Simulation summary

With PBEsol on HSE06 geometries, we obtain for a Si–Sr defect pair (SiHf–SrHf) in monoclinic HfO2 (charge -1, spin 1/2, about C1 symmetry, nucleus: Sr with 7 O at 2.27 to 2.61 Å, part of the defect, 4.41 Å from the atom with the most spin) (remark: this charge is never the stable one; the sign means little, as η is near 1) a ⁸⁷Sr quadrupolar coupling constant C_Q of -93.7 MHz.
With r2SCAN+rVV10, we obtain for the etch step (*Si)SiF3 + HF(g) + HF(g) → *SiH + HF(g) + SiF4(g) (HF breaking the last Si-Si back bond, with a second HF as the proton's relay; once the site has reacted with 2 HF) on Si(100)-(2×1) slab fully H-capped at the dimers, one H per dimer atom (lateral cell area of 1.18 nm²) (remark: the relay never takes the proton) a ZPE(TS) − ZPE(adsorbed state) of -0.14 eV and a ΔZPE‡ (separated reactants → TS) of 0.01 eV.
With HSE, we obtain for P on Si's site next to P on Si's site in ZrSiO4 (space group I41/amd) (charge +1, spin 1/2, about Cs symmetry, nucleus: O with 1 Si at 1.61 Å and 2 Zr at 2.19 to 2.21 Å, 2.21 Å from the atom with the most spin, mean of 2 alike) (remark: this charge is never the stable one) a principal component of A(¹⁷O) with the smallest absolute value of 1.71 MHz, an oxygen-17 hyperfine interaction tensor eigenvalue with the middle absolute value of 7.71 MHz, a principal component of A(¹⁷O) with the largest absolute value of 8.19 MHz and a core contribution to the ¹⁷O Fermi contact term of 0.78 MHz.
Calculations on AlN(0001), with NH2 on three in four of the top Al atoms and NH3 on the rest, after adsorbing 2.0 HCl per nm² (1.00 nm² cell) with r2SCAN+rVV10 (remark: a rebuilt layer, which a real surface needn't reach; the polar slab has an unscreened field) yield a mean net atomic charge (Bader) before modification, surface N that gains 1 added H neighbours of -2.49 e, an average Bader charge on surface N atoms with 1 added H, after surface modification of -2.08 e, an average initial length of the N–Al back bonds left unbroken by the modification, for surface N atoms that bond to 1 added H of 1.887 angstrom and a mean d(N–Al) of intact back bonds, post-modification, surface N with 1 added H of 1.892 angstrom.
With RPBE//r2SCAN+rVV10, we obtain for the reaction HCl(g) → Cl(surface) + 1/2 H2(g) on Cl/diamond(100), coverage 11.9 Cl nm⁻², adsorbed on the clean 2×1 reconstruction with symmetric dimers (lateral cell area of 1.01 nm²) (remark: r2SCAN+rVV10 missed its lab check on metals; r2SCAN+rVV10's magnetism here may be an artefact) a mean differential reaction energy over the range from zero to this coverage of 0.20 eV.
Calculations on the aqueous hydrolysis of the Si-O bond of the silicon cluster model SiH2(SiH3)-OH (+3 explicit H2O, pure H2O, associative) with ωB97M-V/C-PCM//B3LYP-D4 (remark: this method missed its lab check) yield a ΔG‡ at 25 °C (maximum rise in G from the reactants or any prior minimum) of 103.7 kJ/mol and a decadic logarithm of the Eyring–Polanyi rate per bond in s⁻¹ at 25 °C in neat water of -5.4.
Calculations on a Ga atom (with a share of the trapped electrons; neighbours O at 1.89, 1.91 and 1.96 Å; nearest metal Ga at 2.49 Å; 2.65 Å from the defect) at interstitial H (charge -1; as a hydroxyl; nearest metals In at 2.3 Å, Ga at 2.5 Å, Ga at 2.6 Å, Ga at 2.7 Å and Zn at 3.0 Å) in a-InGaZnO (In:Ga:Zn = 2:3:1) with r²SCAN (remark: such values missed their lab check; a learned potential made the glass; metals trap two of the electrons, and in HSE06 such forms are almost never as stable as charge +1; includes a lasting rearrangement of the glass) yield a gallium-71 quadrupolar coupling C_Q of -22.9 MHz and an EFG tensor asymmetry of 0.29.
With r²SCAN, we obtain for P bound to the Ni vacancy in cubic Ni3Si (space group Pm-3m) (P coordinated by 11 Ni and 1 Si, one Si displaced from its lattice site onto the Ni sublattice) (remark: not checked against measurements; the small cell strains the interstitial, raising its energy) a ZPE-uncorrected E_bind(P_i–vacancy) with attraction taken as positive of 4.13 eV and a ZPE-corrected binding energy of interstitial phosphorus to the vacancy (positive for attraction) of 4.16 eV.
Calculations on an O atom (bonded to 3 In and 1 Ga; to 3 In without the defect; 2.34 Å from the defect) at an O vacancy holding one H (charge +1; as H on metal; the missing O was bonded to 2 In and 1 Ga; nearest metals Ga at 1.7 Å, In at 2.2 Å, In at 2.3 Å, In at 3.6 Å and In at 3.7 Å) in amorphous In-Ga-O with In:Ga = 1:1 with r²SCAN (remark: not checked against measurements; a learned potential made the glass; without the cell's charged background, about 0.2 eV higher per unit of positive charge; with the core hole its sign may differ) yield an initial-state O 1s core-level binding energy shift relative to the O average in the defect-free film of 0.09 eV and an O 1s binding energy shift in the initial-state approximation, relative to the same atom without the defect of 0.37 eV.
With HSE, we obtain for P on N's site next to interstitial N in wurtzite GaN (space group P63mc) (charge 0, spin 1/2, about Cs symmetry, nucleus: N with 4 Ga at 1.91 to 1.96 Å, 3.03 Å from the atom with the most spin, mean of 2 alike) a smallest-magnitude principal value of the ¹⁴N hyperfine tensor of 8.26 MHz, a principal component of A(¹⁴N) with the second-largest magnitude of 8.32 MHz, a ¹⁴N HFC tensor principal value of greatest magnitude of 11.9 MHz and a core contribution to A_iso(¹⁴N) of -0.94 MHz.
With HSE06 (partly with r2SCAN force constants) + T-matrix and Boltzmann transport, we obtain for the Fe interstitial (Fe_i) in rutile SnO2 (space group P42/mnm) (charge state +2, 4 unpaired electrons, free-carrier scattering neglected, defect concentration 1 × 10²⁰ cm⁻³, directionally averaged) (remark: the same calculation in r2SCAN missed its lab check on dopants that give free carriers; the defect's scattering is probably a little low; leaves out scattering by the defect's spin or reorientation) a lattice thermal conductivity suppression (1 − κ_L/κ_L,0) at 300 K of 34 % and a defect-induced thermal resistivity at 300 K of 11 m K/kW.
Calculations on the reaction Al-N + H2 → Al-H + H-N of one molecule with one Al-N bond in amorphous Al3O3N (at one 2.04 Å bond picked for a low transition state, with the attacked Al bonded to 1 O and 3 N, and the leaving N to 4 Al at angles of 107°, 110° and 112° to the bond) with PBE0-D3(BJ) on r2SCAN+rVV10 geometries (remark: a learned potential made the glass) yield a calculated Γ-point band gap of the cell before the molecule is introduced of 5.61 eV, a calculated E_g (supercell, Γ, pre-reaction complex) of 5.72 eV, a calculated transition-state band gap at Γ of 5.50 eV and a calculated Γ–Γ gap of the periodic cell in the product configuration of 5.86 eV.